Computed values

formula; symmetry; theory; position of the strongest infrared absorption band [cm-1]; infrared intensity IIR of the strongest IR-active phonon [km/mol]; summed IR intensity ΣI_IR [km/mol]; largest ωLO among the polar modes [cm-1]
AlLu3O6; R-3; r²SCAN; 289; 1461; 7571; 676